First-principles data

1. TaZrSi₂ [P2₁/m, monoclinic]: GGA-PBEsol formation energy -0.74 eV per atom
2. low-pressure magnesium boron nitride: LDA static dielectric constant 9.1
3. Bi₂Sr₂O₂Te₃ [C2/m, monoclinic]: r²SCAN (remark: without LO-TO splitting) highest zone-center phonon frequency 514 cm⁻¹
4. Ga₆InP₇ [R3m, rhombohedral]: PBEsol+D3 mean electron effective mass 0.20 electron masses
5. Ga₆As₅Sb [P3m1, trigonal]: PET-MAD-S 1.6 (machine-learned potential) formation energy -0.38 eV per atom
6. Ga₂AgNaTe₄ [I-4, tetragonal], ε_biax = -1.5% in the (001) plane: r²SCAN energy relative to the unstrained cell 1.387 meV/atom, mean in-plane stress, positive in tension -0.467 GPa
7. MnCoPtNi [Pmmm], +0.75% biaxial strain in the (001) plane: MACE-MPA-0 (machine-learned potential) lowest optical phonon at the zone centre (negative if imaginary) 143.3 cm⁻¹
8. barium gallate [P2₁, monoclinic], in the unit cell of SrGa₂O₄: HSE theoretical band gap 5.17 eV
9. NbZrAs₂ [P-6m2, hexagonal]: PBEsol+DMFT largest lasting moment of a d shell in the paramagnet 0.147 μB, largest instantaneous moment of a d shell 1.768 μB, mass enhancement of the quasiparticles 1.091
10. SnZnLiNaSe₄ [Pc, monoclinic]: HSE theoretical smallest direct gap 2.503 eV, hole mass (harmonic mean over directions) 0.587 m_e
11. Sn8GeSi [I-4]: GGA-PBEsol volume 31.9 Å³ per atom
12. MgCd4ZnO6 [Pm]: HSE theoretical band gap 1.96 eV
13. AlLiRbCsH₆ [P3m1, trigonal]: mBEEF theoretical smallest direct gap 3.354 eV
14. ZnAgPd₂ [P4/mmm, tetragonal]: AM05 density of states within about 0.2 eV of the Fermi level 0.243 states/eV per atom
15. Pb₂Co₂Sr [I4/mmm, tetragonal], in the unit cell of SrCo₂Sn₂: GGA-PBEsol density of states within about 0.2 eV of the Fermi level 0.748 states/eV per atom
16. GaB₄P₄Sb [I-4, tetragonal]: MS0 hole mass (harmonic mean over directions) 0.410 m_e
17. PdV₃N [Pm-3m, cubic]: r²SCAN Poisson's ratio (Hill average) 0.325, longitudinal speed of sound in a polycrystal 7.081 km/s, transverse speed of sound in a polycrystal 3.603 km/s, elastic Debye temperature 524.6 K
18. MgSc3Cu2 [P4/mmm]: PET-MAD-S 1.6 (machine-learned potential) (remark: without LO-TO splitting) highest zone-center phonon frequency 252 cm⁻¹
19. Al₂CdZnCl₈ [P1, triclinic]: LDA (remark: doubtful) hole mass (harmonic mean over directions) 2.845 m_e
20. AlAg₅ [P4/mmm, tetragonal]: r²SCAN lattice constant a 2.914 Å, lattice constant c 11.95 Å, density 9.268 g/cm³, mean distance to the nearest neighbour 2.834 Å, shortest distance from Ag to its first shell of neighbours 2.772 Å, longest distance from Ag to its first shell of neighbours 2.933 Å
21. BiZn₄CsAs₂ [P4/mmm, tetragonal], +2% axial strain along [001] at fixed cross-section: r²SCAN lowest optical phonon at the zone centre (negative if imaginary) -40.42 cm⁻¹
22. Al₃Ga₂InSb₆ [P3m1, trigonal]: r2SCAN+SOC (remark: doubtful: the gap is so narrow that the bands may be crossed or inverted) theoretical smallest direct gap 0.079 eV
23. Sr2SCl2 [P-3m1]: r2SCAN+D3(BJ) (remark: doubtful: it relaxed to a cell whose proportions differ from the given one's by over 8%; without LO-TO splitting) highest zone-center phonon frequency 228 cm⁻¹
24. CdMgGe₂P₄ [I-4, tetragonal]: GGA-PBEsol bulk modulus 71 GPa